DFT results

Compound; Symmetry; Case; experiment; Functional; ΔHf [eV atom⁻¹]
cubic TaRb₃Te₄; I4̄3m; no spin; -; PBE; -0.78
orthorhombic TaRbS₃; Cmc2₁; -; -; r²SCAN; -1.34
monoclinic MnMgSiO₄; Pc; -; -; PBE; -2.32
orthorhombic Mn₃SeS₂; Cmcm; -; -; r²SCAN; -1.03
trigonal TiHf₄N₄Cl; P3̄m1; -; -; PBE; -1.58
KZrF5; P4/mmm; -; -; HSE06; -3.66
monoclinic WRb₂O₄; P2₁/m; -; -; PBE; -2.19
orthorhombic Cu₂Ni₄LaGe₂; Cmcm; -; -; r²SCAN; -0.26
alpha-ThSi2-type LaSi₂; -; no spin; LaSi2 (I41/amd): formation enthalpy -44.4 kcal/mol, or -0.642 eV/atom (298 K); r²SCAN; -0.70
rhombohedral MoVGaF₆; R3m; -; -; r²SCAN+U; -2.56
hexagonal CuCaSb; P6₃/mmc; -; -; HSE06; -0.81
hexagonal SnKAs; P6₃mc; -; -; r²SCAN; -0.47